Simulation summary

Calculations on the (11$\bar{2}$0) surface of CaRbCl$_3$ (space group #161) (3.8-Å-thick slab) with BEEF-vdW yield an IP of 6.96 eV.
Calculations on a neutral O monovacancy (v$_{O}$) (site 1 of 4) in VP$_2$O$_7$ (space group #1) (40 atoms per supercell) with PBEsol (remark: doubtful: it relaxed to a cell whose proportions differ from the given one's by over 8%) yield a total magnetic moment per cell of 6 μB and a maximum site-projected spin moment of 1.470 μB.